Relaxed structures from a DFT study of a Ge vacancy near the interface of SiO2 on Si0.5Ge0.5(001) strained to Si

They can include metastable forms and reference structures, such as a clean host or a free molecule. Learned potentials proposed many of the starting structures, and made any amorphous part.

A periodic cell (Ge43H6O69Si89, charge +2), relaxed in r2SCAN:
207
Lattice="10.8886 0 0 0 10.8886 0 0.5626 0.159 30.5215" pbc="T T T"
O 2.86 8.116 0.156
O 8.382 2.62 0.268
Si 4.374 4.132 0.622
Si 1.687 7.043 0.593
Si 3.933 9.28 0.625
Si 1.304 1.184 0.694
Si 9.124 9.065 0.726
Si 7.273 1.503 0.758
Si 9.457 3.736 0.831
Si 7.494 7.298 0.755
Si 2.793 5.36 1.897
Ge 5.617 8.176 1.947
Ge 5.699 2.76 2.036
Si 8.31 5.445 1.996
Ge 0.12 8.19 1.963
Si 2.796 10.826 2.008
Si 8.271 10.773 2.119
Ge 0.115 2.586 2.176
Ge 4.209 6.714 3.32
Ge 4.211 1.337 3.352
Si 1.531 4.029 3.405
Ge 9.711 6.739 3.427
Si 1.485 9.494 3.428
Ge 9.625 1.214 3.55
Si 7.014 4.101 3.461
Si 6.877 9.496 3.485
Si 2.881 2.7 4.804
Ge 5.558 5.367 4.846
Si 2.871 8.119 4.761
Si 8.3 8.129 4.809
Si 8.316 2.704 4.859
Ge 0.166 5.341 4.861
Ge 0.14 10.75 4.937
Ge 5.523 10.84 4.872
Ge 1.549 1.307 6.238
Ge 6.962 1.324 6.247
Si 4.194 4.007 6.246
Ge 1.57 6.749 6.224
Ge 6.976 6.751 6.234
Si 4.157 9.449 6.227
Si 9.66 4.007 6.26
Si 9.616 9.419 6.278
Si 8.303 5.34 7.647
Ge 5.571 8.136 7.649
Ge 0.154 2.68 7.678
Ge 5.576 2.681 7.678
Si 2.875 5.354 7.657
Ge 0.148 8.098 7.661
Si 2.837 10.774 7.657
Si 8.284 10.795 7.657
Ge 4.194 1.245 9.054
Ge 9.64 1.272 9.067
Si 1.551 4.013 9.059
Si 6.969 4.018 9.06
Ge 4.21 6.727 9.082
Ge 9.657 6.699 9.058
Si 1.52 9.434 9.073
Si 6.961 9.456 9.058
Si 2.898 2.678 10.446
Si 8.299 8.096 10.434
Si 8.279 2.669 10.476
Ge 5.624 5.349 10.512
Ge 11.048 5.324 10.488
Si 2.851 8.097 10.502
Ge 5.552 10.74 10.499
Ge 11.023 10.761 10.491
Ge 1.584 1.275 11.829
Si 9.631 4.002 11.848
Si 9.609 9.405 11.845
Ge 6.923 1.277 11.869
Si 4.225 3.991 11.876
Ge 1.549 6.693 11.935
Ge 7.031 6.733 11.925
Si 4.21 9.368 11.934
Ge 11.021 2.645 13.184
Si 8.211 10.704 13.222
Si 2.935 5.293 13.337
Ge 10.957 8.067 13.286
Si 2.907 10.797 13.277
Ge 5.59 2.718 13.363
Si 8.367 5.343 13.352
Ge 5.582 8.011 13.4
Ge 9.602 1.209 14.48
Si 1.501 3.96 14.609
Si 1.507 9.433 14.561
Si 7.02 4.041 14.703
Si 6.928 9.436 14.739
Ge 4.262 1.239 14.786
Ge 4.326 6.511 14.902
Ge 9.676 6.708 14.856
Si 10.995 10.775 15.853
Si 2.502 2.328 15.976
Si 8.415 2.648 15.978
Si 2.859 8.165 15.971
Ge 0.368 5.355 16.166
Si 8.239 8.139 16.179
Ge 5.679 10.83 16.246
O 1.15 1.151 16.465
Si 10.057 3.679 17.313
Si 4.967 5.709 17.252
Si 1.993 6.603 17.449
Si 3.982 9.611 17.402
Si 9.479 9.755 17.408
Si 7.362 1.183 17.453
O 2.374 2.758 17.594
Si 0.837 2.173 17.847
O 5.484 4.253 17.823
O 3.425 5.868 17.866
Ge 6.815 7.21 17.916
H 3.015 10.611 17.947
O 8.468 10.945 17.951
H 9.564 4.051 18.646
O 6.836 2.12 18.686
O 10.177 8.99 18.665
O 1.196 7.11 18.774
Si 5.361 8.687 19.003
O 0.46 1.209 19.065
Si 6.317 3.611 19.09
O 7.57 4.579 19.482
O 9.6 6.498 19.454
Si 10.729 7.675 19.464
Si 8.019 6.139 19.72
O 5.986 9.996 19.759
O 4.785 7.667 20.151
O 5.37 3.472 20.374
Si 10.913 1.299 20.654
O 9.311 1.22 20.933
O 11.127 8.185 20.938
O 4.664 0.999 21.069
O 0.553 2.743 21.119
Si 5.619 10.605 21.225
O 7.772 6.492 21.283
O 0.68 10.856 21.307
Si 4.615 2.563 21.484
O 3.088 3.017 21.516
Si 4.581 7.859 21.757
O 7.003 0.185 21.887
O 1.556 5.122 21.869
Si 10.898 9.483 21.884
O 9.29 9.72 21.977
Si 8.588 0.291 22.076
Si 1.647 3.494 22.055
O 3.068 7.403 22.079
O 4.865 9.434 22.066
O 5.595 6.936 22.605
Si 7.074 6.291 22.74
Si 2.331 6.176 22.836
O 5.324 2.734 22.92
O 7.027 4.719 23.127
O 0.656 9.221 23.32
O 8.849 0.898 23.542
O 1.304 3.007 23.548
O 3.465 5.29 23.58
O 7.859 7.081 23.907
Si 6.235 3.569 23.96
O 1.354 6.775 23.963
H 1.789 3.358 24.304
Si 0.701 8.143 24.518
O 7.202 2.542 24.744
Si 8.098 1.206 24.939
O 10.121 7.782 25.019
O 5.311 4.289 25.079
Si 3.919 5.099 25.115
Si 8.644 7.263 25.311
O 7.182 10.813 25.384
O 1.532 8.778 25.724
O 2.731 4.196 25.767
O 4.081 6.531 25.834
O 9.269 1.48 26.016
O 8.7 5.827 26.078
O 7.966 8.4 26.245
O 5.44 8.821 26.172
Si 6.869 9.578 26.402
O 0.758 2.661 26.633
H 2.957 10.685 26.574
Si 4.574 7.646 26.903
Si 2.235 9.481 26.994
Si 10.154 2.224 27.132
Si 2.028 3.555 27.076
O 9.392 3.609 27.522
Si 8.975 5.179 27.537
O 3.292 8.374 27.579
O 3.119 2.627 27.82
O 5.283 4.171 27.915
O 6.88 10.203 27.902
O 1.611 4.77 28.049
O 5.464 6.849 28.012
O 1.114 9.909 28.091
O 10.178 6.033 28.248
O 10.357 1.148 28.342
O 5.372 1.47 28.281
O 7.615 5.31 28.395
Si 4.558 2.842 28.513
Si 6.028 5.452 28.603
Si 6.143 0.236 28.996
Si 0.593 5.504 29.055
Si 11.011 10.733 29.064
O 9.894 9.713 29.676
O 1.428 6.679 29.795
O 5.094 10.203 29.831
H 7.748 7.227 29.851
O 7.246 0.887 29.98
O 4.388 3.148 30.102
O 10.947 4.423 30.128
H 2.457 2.215 30.206
O 5.728 5.393 30.211
O 0.901 0.301 30.409

A periodic cell (Ge43H6O69Si89, charge +1, net moment 1 μB), relaxed in r2SCAN:
207
Lattice="10.8886 0 0 0 10.8886 0 0.5626 0.159 30.5215" pbc="T T T"
O 2.866 8.112 0.147
O 8.384 2.62 0.26
Si 4.377 4.132 0.633
Si 1.691 7.044 0.603
Si 3.933 9.278 0.632
Si 1.31 1.19 0.707
Si 9.13 9.067 0.738
Si 7.274 1.507 0.766
Si 9.455 3.735 0.837
Si 7.5 7.304 0.761
Si 2.792 5.358 1.895
Ge 5.62 8.179 1.948
Ge 5.705 2.763 2.039
Si 8.313 5.446 1.994
Ge 0.129 8.192 1.965
Si 2.797 10.822 2.01
Si 8.269 10.776 2.119
Ge 0.109 2.587 2.181
Ge 4.212 6.712 3.324
Ge 4.215 1.335 3.355
Si 1.533 4.028 3.411
Ge 9.713 6.739 3.43
Si 1.487 9.496 3.442
Si 7.02 4.103 3.47
Si 6.88 9.497 3.491
Ge 9.624 1.21 3.559
Si 2.886 2.7 4.798
Ge 5.56 5.365 4.844
Si 2.876 8.117 4.755
Si 8.305 8.13 4.803
Si 8.32 2.704 4.856
Ge 0.167 5.34 4.86
Ge 0.142 10.751 4.939
Ge 5.526 10.84 4.872
Ge 1.553 1.314 6.242
Ge 6.966 1.326 6.249
Si 4.197 4.004 6.249
Ge 1.573 6.751 6.224
Ge 6.979 6.754 6.234
Si 4.157 9.447 6.229
Si 9.661 4.005 6.264
Si 9.616 9.418 6.281
Si 8.302 5.338 7.638
Si 2.878 5.352 7.645
Ge 5.577 8.139 7.642
Si 2.838 10.774 7.648
Si 8.287 10.793 7.65
Ge 0.159 2.682 7.674
Ge 5.58 2.679 7.674
Ge 0.15 8.097 7.654
Ge 4.196 1.243 9.051
Ge 9.637 1.276 9.066
Si 1.556 4.018 9.058
Si 6.971 4.018 9.061
Ge 4.212 6.726 9.075
Ge 9.657 6.696 9.053
Si 1.519 9.438 9.07
Si 6.961 9.459 9.059
Si 2.904 2.678 10.436
Si 8.303 8.094 10.422
Si 8.281 2.668 10.464
Ge 11.054 5.323 10.475
Ge 5.621 5.351 10.499
Si 2.853 8.099 10.484
Ge 5.553 10.737 10.493
Ge 11.022 10.761 10.478
Ge 1.584 1.278 11.82
Si 9.634 4.005 11.841
Si 9.605 9.409 11.837
Ge 6.913 1.287 11.868
Si 4.223 3.998 11.873
Ge 1.548 6.7 11.925
Ge 7.028 6.737 11.916
Si 4.206 9.366 11.929
Ge 11.022 2.641 13.168
Si 8.207 10.705 13.201
Ge 5.585 2.722 13.347
Si 2.928 5.298 13.323
Si 8.374 5.346 13.322
Ge 10.958 8.075 13.273
Si 2.903 10.795 13.263
Ge 5.579 8.007 13.387
Ge 9.601 1.203 14.47
Si 1.495 3.963 14.595
Si 1.503 9.438 14.559
Si 7.025 4.052 14.694
Si 6.924 9.44 14.721
Ge 4.255 1.245 14.77
Ge 9.672 6.713 14.835
Ge 4.307 6.522 14.899
Si 10.992 10.774 15.839
Si 2.497 2.334 15.962
Si 8.419 2.643 15.952
Si 2.851 8.17 15.963
Ge 0.362 5.36 16.15
Si 8.236 8.144 16.162
Ge 5.676 10.835 16.228
O 1.143 1.156 16.459
Si 4.949 5.716 17.225
Si 10.05 3.682 17.295
Si 7.36 1.189 17.429
Si 1.984 6.611 17.436
Si 3.978 9.618 17.39
Si 9.474 9.76 17.391
O 2.369 2.764 17.584
Si 0.83 2.18 17.83
O 5.474 4.26 17.802
O 3.415 5.878 17.865
Ge 6.803 7.213 17.895
H 3.017 10.619 17.944
O 8.464 10.95 17.941
H 9.552 4.055 18.626
O 6.831 2.126 18.667
O 10.165 8.997 18.659
O 1.185 7.112 18.767
Si 5.356 8.689 18.987
O 0.46 1.224 19.061
Si 6.307 3.616 19.065
O 9.588 6.502 19.446
Si 10.717 7.678 19.448
O 7.554 4.585 19.474
Si 8.003 6.147 19.701
O 5.987 9.993 19.755
O 4.782 7.673 20.144
O 5.358 3.471 20.351
Si 10.908 1.304 20.644
O 9.306 1.225 20.929
O 11.116 8.185 20.928
O 4.659 0.999 21.061
O 0.548 2.742 21.131
Si 5.616 10.606 21.214
O 7.766 6.495 21.272
O 0.671 10.857 21.296
Si 4.613 2.566 21.467
O 3.086 3.018 21.516
Si 4.58 7.864 21.748
O 6.997 0.192 21.882
O 1.554 5.123 21.87
Si 10.888 9.484 21.869
O 9.281 9.722 21.968
Si 8.582 0.295 22.068
Si 1.646 3.494 22.057
O 3.068 7.405 22.076
O 4.862 9.438 22.063
O 5.594 6.943 22.602
Si 7.073 6.297 22.73
Si 2.33 6.179 22.833
O 5.33 2.739 22.901
O 7.026 4.725 23.122
O 0.648 9.223 23.307
O 8.846 0.896 23.536
O 1.31 3.013 23.554
O 3.461 5.293 23.58
Si 6.234 3.571 23.948
O 7.861 7.084 23.9
O 1.35 6.781 23.957
H 1.792 3.369 24.308
Si 0.698 8.151 24.509
O 7.201 2.544 24.732
Si 8.097 1.209 24.934
O 10.12 7.79 25.014
O 5.306 4.284 25.069
Si 3.918 5.1 25.114
Si 8.643 7.268 25.307
O 7.179 10.819 25.384
O 1.535 8.792 25.708
O 2.729 4.2 25.769
O 4.087 6.533 25.828
O 9.272 1.488 26.005
O 8.703 5.834 26.074
O 7.963 8.407 26.237
O 5.439 8.825 26.174
Si 6.866 9.584 26.406
O 0.759 2.665 26.634
H 2.96 10.686 26.577
Si 4.573 7.647 26.904
Si 2.23 9.483 26.99
Si 10.154 2.227 27.131
Si 2.029 3.56 27.083
O 9.388 3.612 27.511
Si 8.977 5.184 27.536
O 3.283 8.37 27.57
O 3.122 2.631 27.82
O 5.285 4.173 27.911
O 6.88 10.208 27.903
O 1.61 4.776 28.049
O 5.461 6.848 28.01
O 1.103 9.91 28.077
O 10.181 6.034 28.243
O 10.351 1.146 28.333
O 5.371 1.469 28.275
O 7.613 5.315 28.386
Si 4.562 2.843 28.516
Si 6.027 5.452 28.608
Si 6.142 0.238 29.004
Si 0.593 5.507 29.064
Si 11.012 10.737 29.065
O 9.9 9.719 29.683
O 1.427 6.681 29.799
O 5.093 10.202 29.831
H 7.754 7.237 29.855
O 7.245 0.895 29.979
O 4.401 3.149 30.101
O 10.941 4.418 30.122
H 2.469 2.232 30.231
O 5.729 5.392 30.21
O 0.921 0.315 30.389

A periodic cell (Ge43H6O69Si89, net moment 2 μB), relaxed in r2SCAN:
207
Lattice="10.8886 0 0 0 10.8886 0 0.5626 0.159 30.5215" pbc="T T T"
O 2.872 8.121 0.149
O 8.392 2.627 0.267
Si 4.385 4.133 0.641
Si 1.699 7.051 0.61
Si 3.939 9.287 0.64
Si 1.312 1.203 0.717
Si 9.137 9.072 0.742
Si 7.283 1.513 0.776
Si 7.504 7.311 0.767
Si 9.46 3.743 0.853
Si 2.799 5.364 1.899
Ge 5.711 2.766 2.047
Si 8.315 5.454 2.003
Ge 0.135 8.196 1.97
Ge 5.624 8.186 1.957
Si 2.799 10.829 2.016
Si 8.277 10.781 2.125
Ge 0.114 2.595 2.196
Ge 4.215 6.717 3.332
Ge 4.218 1.342 3.363
Si 1.541 4.039 3.42
Ge 9.717 6.746 3.437
Si 1.49 9.501 3.448
Si 7.023 4.108 3.478
Si 6.886 9.505 3.498
Ge 9.628 1.212 3.57
Si 2.894 2.711 4.806
Si 2.877 8.122 4.761
Si 8.31 8.138 4.81
Si 8.322 2.708 4.863
Ge 0.171 5.349 4.867
Ge 5.563 5.368 4.853
Ge 0.146 10.752 4.95
Ge 5.531 10.847 4.879
Ge 1.559 1.323 6.24
Ge 1.573 6.759 6.235
Ge 6.982 6.759 6.234
Si 4.16 9.454 6.232
Ge 6.968 1.333 6.261
Si 4.204 4.01 6.267
Si 9.666 4.009 6.267
Si 9.617 9.421 6.296
Si 8.305 5.342 7.637
Ge 5.579 8.142 7.639
Si 2.844 10.787 7.647
Ge 0.165 2.683 7.672
Ge 5.587 2.683 7.694
Si 2.877 5.361 7.659
Ge 0.152 8.102 7.672
Si 8.288 10.799 7.663
Ge 4.196 1.245 9.067
Ge 9.645 1.284 9.07
Si 1.557 4.013 9.062
Si 6.986 4.028 9.073
Ge 4.211 6.745 9.08
Ge 9.655 6.689 9.061
Si 1.52 9.464 9.072
Si 6.953 9.459 9.064
Si 8.297 8.093 10.421
Si 2.899 2.676 10.451
Si 8.309 2.68 10.476
Ge 11.048 5.306 10.477
Ge 5.611 5.353 10.491
Si 2.861 8.139 10.483
Ge 5.547 10.73 10.507
Ge 11.026 10.779 10.493
Ge 6.934 1.284 11.848
Si 9.603 9.408 11.831
Ge 1.584 1.285 11.856
Si 4.223 4.003 11.873
Si 9.666 3.986 11.89
Ge 1.549 6.716 11.872
Ge 7.012 6.737 11.908
Si 4.183 9.399 11.977
Ge 10.962 8.058 13.235
Si 8.22 10.712 13.198
Ge 11.069 2.643 13.259
Ge 5.587 2.686 13.314
Si 8.346 5.337 13.306
Si 2.923 5.353 13.279
Si 2.879 10.826 13.343
Ge 5.576 8.014 13.393
Ge 9.627 1.161 14.503
Si 1.555 4.034 14.623
Si 1.466 9.399 14.569
Si 7.014 4.015 14.666
Si 6.899 9.475 14.718
Ge 4.2 1.355 14.811
Ge 9.635 6.723 14.781
Ge 4.304 6.523 14.902
Si 8.41 2.618 15.934
Si 10.95 10.673 15.911
Si 2.839 8.134 15.96
Si 3.084 3.041 16.122
Ge 11.153 5.369 16.107
Si 8.23 8.153 16.11
Ge 5.627 10.871 16.21
O 1.1 0.835 16.623
Si 4.328 4.896 16.874
Si 10.108 3.579 17.23
Si 7.333 1.187 17.422
Si 1.869 6.589 17.393
Si 3.989 9.569 17.372
Si 9.408 9.717 17.404
O 2.397 2.693 17.62
Si 0.899 2.029 17.704
O 3.181 5.663 17.797
O 5.534 4.421 17.884
Ge 7.013 7.266 17.937
O 8.414 10.931 17.948
H 3.053 10.514 18.043
O 6.808 2.159 18.643
H 9.629 3.95 18.576
O 10.067 8.951 18.697
O 1.192 7.171 18.754
Si 5.387 8.616 18.933
O 0.467 1.315 19.093
Si 6.334 3.655 19.086
O 7.613 4.568 19.521
Si 10.73 7.682 19.476
O 9.696 6.426 19.551
Si 8.096 6.121 19.736
O 5.955 9.963 19.705
O 4.824 7.621 20.119
O 5.377 3.483 20.369
Si 10.909 1.35 20.643
O 9.301 1.239 20.92
O 11.162 8.225 20.937
O 4.674 0.997 21.043
O 0.515 2.766 21.22
Si 5.616 10.587 21.16
O 7.806 6.487 21.3
O 0.674 10.904 21.314
Si 4.622 2.561 21.462
O 3.092 3.009 21.521
Si 4.603 7.846 21.711
O 7.001 0.162 21.832
O 1.571 5.125 21.892
Si 10.911 9.522 21.87
Si 8.58 0.296 22.041
O 4.867 9.424 22.023
O 9.299 9.731 21.972
Si 1.66 3.496 22.084
O 3.09 7.398 22.052
O 5.608 6.939 22.596
Si 7.085 6.294 22.736
Si 2.351 6.191 22.83
O 5.333 2.728 22.905
O 7.03 4.723 23.139
O 0.66 9.257 23.319
O 8.818 0.901 23.517
O 1.371 3.031 23.599
O 3.48 5.311 23.593
O 7.851 7.084 23.922
Si 6.233 3.565 23.951
O 1.383 6.811 23.957
H 1.87 3.404 24.334
Si 0.709 8.171 24.504
O 7.198 2.546 24.749
Si 8.102 1.213 24.926
O 10.131 7.786 25
O 5.308 4.276 25.079
Si 3.934 5.112 25.122
Si 8.655 7.273 25.31
O 7.196 10.823 25.399
O 1.527 8.801 25.725
O 2.74 4.226 25.789
O 4.114 6.542 25.839
O 9.293 1.499 25.982
O 8.718 5.84 26.083
O 5.461 8.831 26.191
O 7.989 8.413 26.251
Si 6.889 9.589 26.419
O 0.773 2.673 26.645
H 2.969 10.69 26.577
Si 4.591 7.656 26.916
Si 2.239 9.49 26.996
Si 10.163 2.229 27.122
Si 2.042 3.567 27.093
O 9.395 3.612 27.51
Si 8.989 5.186 27.54
O 3.296 8.379 27.572
O 3.139 2.633 27.818
O 5.3 4.178 27.917
O 6.899 10.211 27.917
O 5.475 6.856 28.026
O 1.626 4.772 28.073
O 1.124 9.921 28.093
O 10.196 6.032 28.247
O 10.35 1.141 28.32
O 5.386 1.473 28.278
O 7.627 5.319 28.393
Si 4.577 2.847 28.52
Si 6.04 5.456 28.618
Si 6.155 0.243 29.013
Si 0.603 5.51 29.077
Si 11.017 10.745 29.07
O 9.909 9.722 29.685
O 1.435 6.69 29.803
O 5.102 10.209 29.837
H 7.758 7.247 29.86
O 7.256 0.904 29.986
O 4.41 3.152 30.103
O 10.947 4.428 30.138
H 2.474 2.243 30.241
O 5.742 5.392 30.218
O 0.913 0.34 30.393

A periodic cell (Ge43H6O69Si89, charge -2), relaxed in r2SCAN:
207
Lattice="10.8886 0 0 0 10.8886 0 0.5626 0.159 30.5215" pbc="T T T"
O 2.859 8.147 0.127
O 8.374 2.648 0.257
Si 4.397 4.143 0.631
Si 1.69 7.072 0.601
Si 3.931 9.309 0.628
Si 1.306 1.242 0.716
Si 9.139 9.097 0.749
Si 7.275 1.528 0.777
Si 7.498 7.34 0.77
Si 9.434 3.768 0.86
Si 2.797 5.38 1.878
Si 8.297 5.481 2.012
Ge 0.133 8.216 1.975
Ge 5.611 8.214 1.955
Si 2.792 10.858 2.006
Ge 5.707 2.784 2.054
Si 8.272 10.805 2.13
Ge 0.09 2.616 2.199
Ge 4.197 6.745 3.329
Ge 4.204 1.367 3.367
Si 1.528 4.068 3.412
Ge 9.701 6.776 3.442
Si 1.481 9.534 3.449
Si 7.005 4.138 3.492
Si 6.872 9.536 3.501
Ge 9.609 1.243 3.587
Si 2.882 2.744 4.806
Si 2.862 8.155 4.768
Si 8.294 8.171 4.817
Si 8.304 2.742 4.881
Ge 0.16 5.38 4.87
Ge 5.541 5.405 4.863
Ge 5.52 10.88 4.888
Ge 0.138 10.786 4.96
Ge 1.548 1.367 6.249
Ge 1.552 6.798 6.245
Ge 6.964 6.797 6.247
Si 4.145 9.489 6.242
Ge 6.949 1.37 6.282
Si 4.181 4.046 6.279
Si 9.653 4.046 6.28
Si 9.601 9.456 6.305
Ge 0.15 2.723 7.689
Ge 5.576 2.736 7.715
Si 2.84 5.388 7.671
Si 8.289 5.381 7.652
Ge 11.022 8.144 7.693
Ge 5.561 8.181 7.656
Si 2.837 10.838 7.659
Si 8.277 10.835 7.679
Ge 4.178 1.31 9.086
Ge 9.629 1.329 9.088
Si 1.518 4.057 9.106
Si 6.984 4.072 9.111
Ge 9.63 6.728 9.082
Ge 4.176 6.774 9.072
Si 1.5 9.526 9.083
Si 6.936 9.505 9.085
Si 8.277 8.13 10.447
Si 2.873 2.724 10.491
Si 8.318 2.719 10.521
Ge 10.992 5.344 10.532
Ge 5.566 5.391 10.495
Si 2.839 8.186 10.466
Ge 5.551 10.811 10.516
Ge 11.018 10.848 10.523
Si 9.588 9.464 11.844
Ge 1.576 1.336 11.923
Ge 6.932 1.35 11.9
Si 4.218 4.036 11.915
Ge 1.523 6.774 11.867
Ge 6.948 6.781 11.912
Si 4.156 9.476 11.926
Si 9.643 4.015 12.004
Ge 10.943 8.12 13.246
Si 8.231 10.767 13.238
Si 8.187 5.328 13.347
Si 2.93 5.456 13.266
Ge 5.532 8.14 13.342
Ge 5.51 2.649 13.377
Ge 0.257 2.732 13.4
Si 2.93 10.877 13.36
Ge 9.655 1.198 14.566
Si 1.5 9.435 14.573
Ge 9.46 6.812 14.673
Si 6.845 9.558 14.738
Si 6.877 4.005 14.828
Si 1.64 4.223 14.751
Ge 4.351 6.615 14.836
Ge 3.948 1.573 14.919
Si 11.015 10.705 15.94
Si 8.38 2.595 15.995
Ge 10.936 5.487 15.985
Si 2.833 8.111 15.953
Si 8.102 8.136 16.122
Ge 5.521 0.099 16.177
Si 5.424 4.892 16.527
O 1.165 0.867 16.673
Si 3.085 4.034 16.698
Si 10.134 3.614 17.18
Si 1.655 6.6 17.291
Si 3.989 9.555 17.358
Si 9.414 9.649 17.353
Si 7.329 1.104 17.471
O 2.676 5.376 17.64
Si 1.008 2.131 17.677
O 2.478 2.842 17.728
Ge 6.749 6.845 17.701
O 5.782 3.948 17.901
O 8.417 10.836 17.897
H 3.058 10.421 18.14
H 9.73 3.996 18.549
O 1.113 7.199 18.713
O 9.998 8.947 18.725
Si 5.363 8.432 18.831
O 7.008 1.88 18.896
O 0.516 1.426 19.075
Si 6.518 3.399 19.206
Si 10.65 7.654 19.45
O 9.603 6.417 19.506
O 7.732 4.392 19.66
Si 8.022 6.009 19.658
O 6.031 9.724 19.667
O 4.72 7.497 20.047
O 5.492 3.334 20.46
Si 10.935 1.291 20.597
O 9.328 1.147 20.878
O 11.106 8.129 20.939
O 4.721 0.847 21.009
Si 5.66 10.421 21.078
O 7.718 6.456 21.229
O 0.701 10.806 21.202
O 0.517 2.635 21.343
Si 4.661 2.4 21.467
O 3.129 2.871 21.498
Si 4.543 7.737 21.63
Si 10.945 9.458 21.833
O 7.03 10.901 21.783
O 1.586 4.992 21.897
Si 8.596 0.233 22.005
O 3.026 7.325 22.023
O 4.87 9.297 21.965
O 9.351 9.691 22.047
Si 1.718 3.367 22.108
O 5.514 6.805 22.533
Si 7.01 6.207 22.651
Si 2.317 6.109 22.805
O 5.304 2.572 22.959
O 6.982 4.63 23.065
O 0.761 9.213 23.268
O 8.775 0.916 23.463
O 1.514 2.926 23.65
O 3.459 5.27 23.596
Si 6.208 3.496 23.926
O 1.325 6.721 23.924
O 7.728 6.997 23.883
H 2.002 3.364 24.352
Si 0.669 8.105 24.43
O 7.2 2.538 24.774
O 10.037 7.789 24.799
Si 8.112 1.208 24.894
O 5.306 4.247 25.054
Si 3.948 5.104 25.11
Si 8.599 7.24 25.214
O 7.223 10.812 25.393
O 1.405 8.662 25.744
O 2.76 4.25 25.827
O 4.151 6.546 25.8
O 9.329 1.495 25.928
O 8.743 5.831 26.024
O 7.965 8.376 26.195
O 5.451 8.854 26.197
Si 6.9 9.579 26.404
H 2.873 10.611 26.418
O 0.786 2.685 26.652
Si 4.587 7.659 26.892
Si 2.172 9.431 26.934
Si 10.167 2.231 27.089
Si 2.057 3.569 27.112
O 9.383 3.609 27.467
Si 8.997 5.19 27.489
O 3.268 8.363 27.523
O 3.157 2.621 27.818
O 5.315 4.178 27.896
O 6.927 10.2 27.907
O 5.457 6.859 28.013
O 1.644 4.756 28.115
O 1.105 9.919 28.055
O 5.412 1.469 28.248
O 10.215 6.026 28.19
O 10.335 1.141 28.287
O 7.633 5.349 28.337
Si 4.602 2.842 28.506
Si 6.048 5.463 28.594
Si 6.172 0.239 28.998
Si 11.022 10.759 29.046
Si 0.597 5.522 29.074
O 9.921 9.75 29.688
O 1.415 6.717 29.789
O 5.104 10.213 29.81
H 7.761 7.271 29.859
O 7.258 0.909 29.979
O 4.449 3.148 30.087
O 10.905 4.464 30.134
O 5.762 5.392 30.193
O 0.957 0.384 30.329
H 2.473 2.325 30.279
